DFT results

Crystal  Symmetry  System  Theory  Remark  Result
TaAl2  Fm-3m  -  PBE  -  DOS within ~0.2 eV of E_F 1.071 states/eV per atom; Fermi-surface average of v_F 3.583 10⁵ m/s
orthorhombic VHfB₂  Pmn2₁, orthorhombic  +2.25% [001]/[010] shear strain  r2SCAN  -  DOS within ~0.2 eV of E_F 0.397 states/eV per atom; E_strain 3.223 meV per atom; stress in shear 4.212 GPa
C54 TiSi₂  Fddd, orthorhombic  -  WC  -  DOS within ~0.2 eV of E_F 0.364 states/eV per atom
TaVN2  P-6m2  +2.4% biaxial strain in the (10-10) plane, other dimensions held  PBE  doubtful  DOS within ~0.2 eV of E_F 0.081 states/eV per atom; E_strain 27.66 meV per atom